the tetragonal Pb₄SnSSe₄ (110) surface in I4/m (film 13.5 angstroms in thickness) was studied in DFT (r2SCAN), where its electron affinity equals 3.43 eV.
Within r²SCAN-L, neutral Bᵢ in monoclinic TaWSi₄ in C2/m (36-site supercell) is found to have a mean density of states in a window of roughly ±0.4 eV centred on EF of 0.209 states/eV per atom.
Neutral Ga_Mg in tetragonal Mg₂AgGa₈ in P4/mmm (33-atom simulation cell, with respect to the elemental phases) was studied in DFT (PBEsol), where its defect formation energy equals 0.52 eV.
Ca3PtGa3Sn2 in P31m was studied in DFT (r2SCAN), where its mean density of states in a window of roughly ±0.4 eV centred on EF equals 0.346 states/eV per atom.
Within r²SCAN+rVV10, the tetragonal Ti₂NbC₂N (110) surface in I4mm (film 13.0 angstroms in thickness) is found to have an E_vac − EF of 3.61 eV.
Within DFT (r2SCAN), the trigonal IST (101̄0) surface in P3̄m1 (film 11.2 angstroms in thickness) is found to have an average nearest-neighbor distance of 2.951 Å, a film thickness (nucleus to nucleus) of 10.27 Å and a smallest interatomic separation of 2.889 Å.
Within DFT (PBEsol), Ba_Sr in orthorhombic SrPd₂Ga₅ in Immm (on 1 of 4 sublattice sites) is found to have an energy of substitution of -0.04 eV.
monoclinic Zn₃SbI₃ in Pm was studied in RS-DDH, where its theoretical maximum bandgap in the neighbourhood of the Fermi energy equals 2.090 eV and its theoretical ε(lowest unoccupied) − ε(highest occupied) equals 2.090 eV.
Within DFT (r2SCAN), the (10-11) surface of FeCo2Ni2 in R-3m (8.5 Å film) is found to have a mean density of states in a window of roughly ±0.2 eV centred on EF of 0.951 states/eV per atom, a spin polarization near the Fermi level of -69.76 % and a largest on-site spin moment of 3.092 μB.
Within PET-OMat-S (machine-learned potential), the orthorhombic Sc₂Ga₃AlN₆ (010) surface in Cmmm (film 12.8 angstroms in thickness) is found to have an E_surf of 0.73 J m-2.
Within PET-OMAD-S (machine-learned potential), monoclinic Hg₂Al₅In₃Sb₈Te₂ in Pm is found to have an arithmetic mean of the Voigt and Reuss shear moduli of 21.40 GPa, a VRH Young's modulus of 55.39 GPa, a highest Γ-point phonon frequency of the simulation cell of 306.9 cm^-1, an energy of mixing ΔE_mix (reference states: HgIn₄Sb₄Te and HgAl₄Sb₄Te, both in space group R3m) of 5.414 meV atom⁻¹, a Poisson's ratio (Voigt–Reuss–Hill average) of 0.294 and a polycrystalline P-wave velocity of 3.642 km/s.
Within DFT (LDA), neutral V_Hf (12-fold site) in orthorhombic Hf₃Ni₄Si₄ in Immm (33-site supercell) is found to have a mean density of states in a window of roughly ±0.4 eV centred on EF of 0.507 states/eV per atom.
Within DFT (PBEsol), BaSr3IrS6 in R-3c is found to have an energy of mixing ΔE_mix (reference states: Ba₄IrS₆ and Sr₄IrS₆, both in space group R3̄c) of 25.39 meV atom⁻¹.
Within r²SCAN+D4, Au_Hg (site 2 of 2) in orthorhombic BeHg₃Te₄ in Amm2 (on 1 of 12 sublattice sites) is found to have an energy of substitution of 0.62 eV.
Within DFT (r2SCAN), the monoclinic V₇W₂Mo₂ (100) surface in C2/m (film 16.2 angstroms in thickness) is found to have a mean density of states in a window of roughly ±0.2 eV centred on EF of 1.036 states/eV per atom.
Within rMS-RPBEl, trigonal Ti₇FeIn₄N₄ in P3̄m1 (intermediate pair) (remark: doubtful: it includes the strain energy of another functional's geometry) is found to have an energy change ΔE on forming the pair from isolated defects of -0.205 eV.
Within mTASK, the (110) surface of Mg2Nb2O7 in C2/m (5.2 Å film) is found to have an ionization potential (IP) of 7.34 eV.
Within PBE0, triclinic Ag₄Cd₂Si₂SeSTe₆ in P1 (remark: doubtful: it includes the strain energy of another functional's geometry) is found to have an energy of mixing ΔE_mix (reference states: Ag₂CdSiSTe₃ and Ag₂CdSiSeTe₃, both in space group P1) of -3.543 meV atom⁻¹.
Within SCAN+rVV10, the hexagonal aluminum diboride (101̄1) surface in P6/mmm (film 10.2 angstroms in thickness) (remark: doubtful: it includes the strain energy of another functional's geometry) is found to have an E_surf of 1.75 J m-2.
Within r²SCAN+SOC, the (111) surface of Sr2Ca6Ir in Fm-3m (6.5 Å film) (remark: doubtful) is found to have a mean density of states in a window of roughly ±0.2 eV centred on EF of 0.869 states/eV per atom.
the hexagonal MgScAu₂ (101̄0) surface in P6₃/mmc (film 11.8 angstroms in thickness) was studied in DFT (r2SCAN), where its average nearest-neighbor distance equals 2.711 Å, its film thickness (nucleus to nucleus) equals 10.32 Å and its smallest interatomic separation equals 2.648 Å.
CaH4O2Br2 in C2/m was studied in DFT (PBEsol), where its lattice parameter a equals 9.380 Å, its b-axis length equals 9.065 Å, its lattice constant c equals 4.227 Å, its density equals 2.353 g/cm3, its average nearest-neighbor distance equals 1.423 Å and its conventional-cell β equals 112.1 degrees.
Within DFT (r2SCAN), the orthorhombic Ni₃Sn (001) surface in Pmmn (film 13.5 angstroms in thickness) is found to have an E_vac − EF of 4.72 eV.
tetragonal Zr₂Pt₂GaBi in I4̄2d was studied in r²SCAN+rVV10, where its enthalpy of formation equals -0.98 eV/atom.